First-principles data

| formula | space group | method | lowest optical phonon at the zone centre (negative if imaginary) [cm⁻¹] |
|---|---|---|---|
| CuAu-ordered Ga0.5Al0.5As | P-4m2 | PBEsol | 80.96 |